Simulation summary

Cl-covered Si$_{0.5}$Ge$_{0.5}$(100)-(2×1) in which both atoms of every dimer carry one Cl each, BCl3 adsorbed, 1.22 nm² supercell, gas pressure 10 Pa
functional: transition-state theory on ωB97M-V//r2SCAN+rVV10
remark: not checked against measurements; one random arrangement of the alloy
log10 of the equilibrium fractional coverage by the intact molecule, ignoring reactions (250 °C): -9.2